Calculated properties

PbSnTe2 (space group R3m) by hybrid DFT (HSE06) -> calculated VBM–CBM gap 0.7 eV
hexagonal VCo₃Ni₃(0001) (space group P6₃/m, #176), 10.0 Å thin film by DFT (PBEsol) (remark: doubtful) -> magnetic moment 0.6 μB per atom
orthorhombic SnGeSi (space group Imma, #74) by DFT (r2SCAN) -> mean density of states in a window of roughly ±0.2 eV centred on EF 0.027 states/eV per atom
Cu2MnSiS4 (space group Pmn21), neutral Mn vacancy, 32-atom cell by DFT (LDA) -> total spin moment per cell 13 μ_B, largest on-site spin moment 4.517 μ_B
rhombohedral CaPd₃Au₂(0001) (space group R3̄m, #166), 21.0 Å thin film by SCAN+rVV10 -> vacuum work function 3.8 eV
VRh5 (space group Cmmm), (010) surface, 5.6 Å film by DFT (r2SCAN) -> specific surface energy 2.3 J/m^2
orthorhombic CdHg₂SeTe₂(100) (space group Imm2, #44), 11.3 Å thin film by HISS+SOC (remark: doubtful: it includes the strain energy of another functional's geometry) -> specific surface energy 0.2 J/m^2
trigonal Sr₂CaO₃ (space group P3̄m1, #164) by rigid-ion Morse (force field) -> polycrystalline shear modulus in the Voigt-Reuss-Hill approximation 48.00 GPa, E_Hill 121.9 GPa, elastic stiffness constant C11 147.0 GPa, elastic stiffness constant C12 50.33 GPa, elastic stiffness constant C13 66.01 GPa, elastic stiffness constant C33 135.4 GPa